Q: What does HSE06 give for LaPbPSe (R3m, No. 160)?
A: The formation energy from the elements is -1.26 eV/atom.

Q: What does r2SCAN give for Ni2Pd5Sb (I4/mmm, No. 139) (remark: doubtful)?
A: The formation energy from the elements is -0.17 eV/atom.

Q: What does r2SCAN give for Fe2Sr3O4Cl2 (I4/mmm, No. 139)?
A: The formation energy from the elements is -2.38 eV/atom.

Q: What does PBEsol give for Ag6MnTi (P4/mmm, No. 123)?
A: The formation energy from the elements is 0.21 eV/atom.